## aluminum phosphide [P42/mnm], (001) surface, 3.9 Å thick layer
TASK results
ionization energy: 6.31 eV

## Cu2MoSe4 (copper molybdenum selenide) [I-42m], 2D form, 3-layer slab
optB86b-vdW results
ionization energy: 5.37 eV

## MoTlOCl4 [C2], 2D form, 1-layer-thick film
HSE06 results
ionization energy: 7.26 eV

## GaAl3BAs5 [R3m], (11-20) surface, 3.9 Å thick layer
r2SCAN results
ionization energy: 5.63 eV

## InGaTe3 [P21/c], (001) surface, 16.6 Å film
PBEsol results
ionization energy: 5.00 eV

## CdZnO2 (cadmium zinc oxide) [Pna21], (100) surface, 14.7 Å thick layer
optPBE-vdW results
ionization energy: 5.67 eV

## HfPo [P63/mmc], (10-10) surface, 6.4 Å thick layer
TASK results
ionization energy: 3.41 eV

## Pb3Sn2S4Se [I4mm], (100) surface, 6.2 Å thick layer
r2SCAN results
remark: doubtful: the cells may differ in a second way, such as a distortion that only some of them made, so their differences needn't come from the stated change
ionization energy: 4.28 eV

## Zn2CdO3 [Cmc21], (110) surface, 10.1 Å film
PBEsol results
ionization energy: 5.81 eV

## YLuO3 (yttrium lutetium oxide) [R-3], (0001) surface, 9.9 Å thick layer
PBEsol results
ionization energy: 3.52 eV

## Li2MgZnN2 (lithium magnesium zinc nitride) [R3m], (11-20) surface, 5.2 Å thick layer
SCAN+rVV10 results
ionization energy: 4.04 eV

## mercuric iodide [I41/amd], 2D form, 1-layer-thick film
HISS results
ionization energy: 7.38 eV